Calculated properties

At the DFT (r2SCAN) level, a (001)-oriented CrB-type vanadium monoboride surface [#63] (VB termination above VB) shows an E_vac − EF of 3.99 eV.

At the hybrid DFT (HSE06) level, diffusion of interstitial germanium in bixbyite scandium oxide [#206] (charge state 0) shows a 3D migration barrier of 1.37 eV.

According to DD-RSH-CAM, a lithium substitutional on zinc in ordered ZnGeAs1.5P0.5 [#5] has a charge-state transition level (0/−) referenced to the VBM of 0.02 eV and a charge-state transition level (0/−) under the CBM of 1.45 eV.

According to DD-RSH-CAM, a zirconium substitutional on lanthanum in LaZn3As3 [#62] (remark: further charges may be stable) has a charge-state transition level (+/0) referenced to the VBM of 0.32 eV and a charge-state transition level (+/0) under the CBM of 0.00 eV.

According to r²SCAN with HSE06 band edges, a terbium substitutional on calcium in CaBi2HfO6 [#146] (in the growth that favours it most) has a formation energy in the +1 charge state with the Fermi level at the valence band maximum of -2.08 eV, a formation energy in the 0 charge state with the Fermi level at the valence band maximum of 1.28 eV and a formation energy in the -1 charge state with the Fermi level at the valence band maximum of 4.39 eV.

At the hybrid DFT (HSE06) level, a (001)-oriented layered perovskite BaLa2In2O7 surface (Ba2O2 termination above O, from the bulk band edges) shows an ionization potential of 4.40 eV.

According to DFT (r2SCAN), a neutral oxygen monovacancy in Ba4La2RuSbO12 [#12] (site 4i at 0.09 0 0.87, O-rich) has an unrelaxed formation energy E_f of 4.84 eV.

At the r²SCAN+rVV10 with HSE06 band edges level, F on Te's site in CaAl2Te4 [P4/nbm] shows a zero-phonon line (ZPL) for hole capture at q = 0 of 1.64 eV, a Franck–Condon shift for hole capture at charge 0 of 0.98 eV, a ⟨ħω⟩ (h⁺ capture, initial q = 0) of 18 meV, a lower bound to the Huang-Rhys S factor for hole capture at a centre in charge state 0 of 55.7, a classical barrier height Eb for nonradiative h⁺ capture at q = 0 of 0.11 eV and an emission maximum assuming radiative hole capture by a center of charge 0 of 0.66 eV.

At the DFT (r2SCAN) level, a random alloy of Gd2SnRuO7 [Fd-3m] shows a mean separation between nearest-neighbor tin and oxygen atoms of 2.06 angstrom and a mean separation between nearest-neighbor ruthenium and oxygen atoms of 2.01 angstrom.

According to r²SCAN+rVV10 with HSE06 band edges, a nitrogen substitutional on tellurium in ordered Hg0.5Cd0.5Te [#115] (in the growth that favours it most) has a midgap formation energy of 3.82 eV.

According to DFT (r2SCAN), a self-trapped hole in AgGeSbO5 [C2/c] has a polaron stabilization energy of 0.65 eV, an Et − Ev of 1.42 eV, a lattice deformation energy of 0.77 eV and an activation energy for hopping of 0.26 eV.

According to r²SCAN with HSE06 band edges, a tellurium-on-sulfur antisite in LaCuTeS [#14] (in the growth that favours it most) has a formation energy in the 0 charge state with the Fermi level at the valence band maximum of 0.61 eV.

According to r²SCAN+rVV10 with HSE06 band edges, a tellurium-on-indium antisite in InAlTe3 [#9] (remark: further charges may be stable) has a full width at half maximum of the emission band at 300 K for electron capture at charge 0 of 0.32 eV.

According to hybrid DFT (HSE06), a (104)-oriented beryllium hypophosphite surface [#92] (H termination above H4O, from the bulk band edges) has an ionization potential of 7.89 eV.

According to hybrid DFT (HSE06), a strontium substitutional on hafnium complexed with a lanthanum substitutional on hafnium in ferroelectric orthorhombic hafnium oxide (remark: the host may rearrange around La_Hf–Sr_Hf(0)) has a charge-state transition level (0/−) referenced to the VBM of 0.94 eV and a charge-state transition level (0/−) under the CBM of 5.14 eV.

At the hybrid DFT (HSE06) level, a magnesium monovacancy in La2MgGeO6 [#148] (remark: further charges may be stable) shows a charge-state transition level (4+/2+) referenced to the VBM of 0.55 eV, a charge-state transition level (4+/2+) under the CBM of 5.44 eV, a charge-state transition level (2+/2−) referenced to the VBM of 1.10 eV and a charge-state transition level (2+/2−) under the CBM of 4.89 eV.